Computed values

amorphous Ga-Zn oxide (Ga:Zn = 1:1), O atom (bonded to 3 Ga and 1 Zn; 3.01 Å from the defect) at interstitial H (charge +1; as a hydroxyl; nearest metals Ga at 2.4 Å, Zn at 2.7 Å, Ga at 2.8 Å, Zn at 2.8 Å and Ga at 3.4 Å)
functional: HSE06 on r2SCAN geometries
remark: such values missed their lab check; a learned potential made the glass
¹⁷O quadrupolar coupling constant C_Q: -3.82 MHz

amorphous Ga-Zn oxide (Ga:Zn = 5:1), O atom (bonded to 3 Ga; to 3 Ga and 1 Zn without the defect; 2.87 Å from the defect) at an O vacancy holding two H (charge 0; as two H on metals; the missing O was bonded to 3 Ga; nearest metals Ga at 1.7 Å, Ga at 1.9 Å, Ga at 2.1 Å, Zn at 2.9 Å and Ga at 3.0 Å)
functional: r2SCAN
remark: such values missed their lab check; a learned potential made the glass
¹⁷O quadrupolar coupling constant C_Q: 4.78 MHz
electric-field-gradient (EFG) asymmetry η: 0.35

amorphous gallium-zinc oxide (1:2 Ga:Zn), O atom (bonded to 1 Ga and 2 Zn at 1.84 to 1.92 Å), defect-free, quenched sample 6
functional: HSE06 on r2SCAN geometries
remark: such values missed their lab check; a learned potential made the glass
¹⁷O quadrupolar coupling constant C_Q: 3.97 MHz

amorphous In-Ga-Zn oxide (In:Ga:Zn = 3:2:1), O atom (bonded to 1 In, 1 Ga and 1 Zn; 2.93 Å from the defect) at interstitial H (charge +1; as a hydroxyl; nearest metals Zn at 2.4 Å, In at 2.6 Å, Zn at 2.8 Å, Ga at 3.2 Å and Ga at 3.4 Å)
functional: HSE06 on r2SCAN geometries
remark: such values missed their lab check; a learned potential made the glass
¹⁷O quadrupolar coupling constant C_Q: 5.35 MHz